Computed values

* diamond cubic Si in Fd-3m, Hf on Si's site, neutral, Hf relaxed off the site: PBEsol (remark: from a small supercell, whose images affect the defect strongly) on-site force constant of Hf (softest direction) 5.4 eV/Å², on-site force constant of Hf (intermediate direction) 15.4 eV/Å², on-site force constant of Hf (stiffest direction) 15.4 eV/Å²